{"formula": "GePbCSn", "sg": "P3m1", "case": "-1.5% biaxial strain in the (0001) plane", "xc": "DFT-PBEsol", "average volume per atom [Å3/atom]": 22.7}
{"formula": "Hf₂ZrSiO₈", "sg": "P2", "xc": "PET-OMat-S (machine-learned potential)", "average volume per atom [Å3/atom]": 12.8}
{"formula": "SnWO₅", "sg": "I4mm", "xc": "DFT-r2SCAN", "average volume per atom [Å3/atom]": 18.6}
{"formula": "ordered Ta₀.₂₅Nb₀.₇₅N", "sg": "C2", "case": "C2 order with 44% unlike pairs", "xc": "DFT-PBEsol", "average volume per atom [Å3/atom]": 10.6}